formula & system & functional & remark & result \\
\hline
elementary step Al(CH$_3$)ClF* → Al(CH$_3$)F* + Cl* on D0₂₃-type ZrAl$_3$(110) with Al termination & - & optB88-vdW//rev-vdW-DF2 & this method puts whole depositions too far uphill & reaction energy (each species adsorbed separately) 0.07 eV \\
the reaction AlH(CH3)F* → AlHF* + CH3* on Al/Ru-terminated RuAl(110) & - & r2SCAN+rVV10//rev-vdW-DF2 & this method puts whole depositions too far uphill; the slab's lower magnetic state isn't used & reaction energy (each species adsorbed separately) -0.33 eV \\
the reaction CF3C(O)O* → CF2C(O)O* + F* on Rh(100) & - & rev-vdW-DF2 & not checked against measurements & reaction energy (each species adsorbed separately) -0.22 eV \\
Ge(001) 2×1 surface without co-adsorbates & reaction GeH3* → GeH2* + H* (decomposition of an adsorbed fragment; the group's H moves to a surface Ge atom that is three or more bonds from its site) at the two atoms of one dimer (Ge-GeH3 and Ge-H), 2.56 nm² slab cell & rev-vdW-DF2//r2SCAN+rVV10 & not checked against measurements & reaction energy 0.50 eV; reaction energy (to the product, at the best site found) -0.25 eV \\
otherwise H-passivated Si(001)-(2 × 1) surface & reaction F* + H* → HF(g) (recombinative desorption) at facing atoms of two dimer rows (Si-F and Si-H), periodic cell with a 2.36 nm² cross section & r2SCAN+rVV10 & not checked against measurements & reaction energy (to the separated products) 3.37 eV; reaction energy (to the adsorbed products, before desorption) 3.33 eV; desorption energy of the gaseous product 0.04 eV \\
amorphous InGaZnO$_4$ with a surface OH concentration of 6.9 per nm² & reaction O-H* + Ta(NtBu)(NEt2)3 → O-Ta(NtBu)(NEt2)2* + HNEt2 (first ligand exchange), 1.16 nm² slab cell & RPBE//r2SCAN+rVV10 & not checked against measurements; one patch of a glass that a learned potential made & reaction energy (from the separated reactants to the separated products, at the best site found) -0.52 eV \\
amorphous SiOCN with 11 at.% H (Si$_{40}$O$_{40}$N$_{18}$C$_{10}$H$_{14}$ model) & reaction Si-C + CH3OH → Si-OCH3 + H-C of one molecule with one Si-C bond, lowest obtained in a survey of bonds of the same type & rev-vdW-DF2 on r2SCAN+rVV10 geometries & the same calculation in r2SCAN+rVV10 missed its lab check on reaction energies; the glass is a bond-switching model & reaction energy (from the free gas and the empty glass, negative if favourable) -2.64 eV \\
Pt(111)-mediated conversion of the SiOC(CH$_3$)(CHC(CH$_3$)(O)) adsorbate to acetylacetonate and Si adspecies & acac: acetylacetonate & r2SCAN+rVV10//rev-vdW-DF2 & not checked against measurements & reaction energy (each species adsorbed separately) 0.77 eV \\
the reaction Si2H6* → 2 SiH3* on Si-terminated Mo3Si(110) precovered with 3.0 CO per nm² & 1.35 nm² cell & rev-vdW-DF2 & not checked against measurements; an adsorbate has partly split & reaction energy (each species adsorbed separately) -0.72 eV \\
clean MgO(100) & ligand transfer O* + PF5 → O-PF4* + F*, which hands F to a top Mg atom (originally bonded to 5 O), lateral cell area of 1.41 nm² & rev-vdW-DF2//r2SCAN+rVV10 & not checked against measurements; includes a rearrangement of the surface & reaction energy (from the separated reactants to the product) -0.45 eV \\
Rh(CH$_2$CHCH$_2$)(CH$_2$CHCH)* → Rh(CH$_2$CHCH$_2$)* + CH$_2$CHCH* on I-precovered (3.0 nm⁻²) Al/Rh-terminated RhAl(110) & simulation cell of 1.01 nm² in the surface plane & rev-vdW-DF2 & this method puts whole depositions too far uphill & reaction energy (each species adsorbed separately) 0.17 eV \\
OH-terminated α-Al$_2$O$_3$(0001) with a bridging-OH coverage of 15.3 per nm² & reaction O-H* + (O)2HfCl2* → (O)3HfCl* + HCl (later ligand exchange; following O-H* + HfCl4 → O-HfCl3* + HCl and then O-H* + O-HfCl3* → (O)2HfCl2* + HCl; the grafted Hf is bonded to two O and one OH of the surface), 1.37 nm² slab cell & HSE06-D3(BJ)//r2SCAN+rVV10 & not checked against measurements & reaction energy (to the separated products, at the best site found) 1.55 eV \\
amorphous LaAlO3 & reaction Al-O + HCl → Al-Cl + H-O of one molecule with one Al-O bond, at one 1.74 Å bond picked for a low transition state, with the attacked Al bonded to 4 O, and the leaving O to 2 Al and 1 La at angles of 114° and 139° to the bond & r2SCAN+rVV10 & this method missed its lab check on reaction energies; a learned potential made the glass; other bonds change too; the search is unsure in glasses with a metal; the molecule falls apart with no barrier; the attacked bond doesn't fully break & reaction energy (from the free gas and the empty glass, negative if favourable) -0.80 eV \\
the reaction CH2N* → CH2* + N* on Si/Ti-terminated Ti5Si3(0001) & - & optB88-vdW//rev-vdW-DF2 & not checked against measurements; the program warned about an electronic state; an adsorbed atom has sunk below the surface & reaction energy (each species adsorbed separately) -2.86 eV \\
reaction Cu(CH3CH(CH2)CH3)* + H* → Cu* + CH3CH(CH3)CH3* on Al/Cu-terminated η2-CuAl(001) (axes b < c < a) & - & r2SCAN+rVV10//rev-vdW-DF2 & this method puts whole depositions too far uphill & reaction energy (each species adsorbed separately) 0.22 eV \\
otherwise clean GaAs(110) surface & reaction AsH2* + H* → AsH* + H2(g) (elimination from an adsorbed fragment; the group's H leaves with the other site's H, and its As atom bonds to that site) at two bonded surface atoms (Ga-AsH2 and As-H), 1.35 nm² slab cell & RPBE//r2SCAN+rVV10 & not checked against measurements & reaction energy (to the separated products) 0.37 eV \\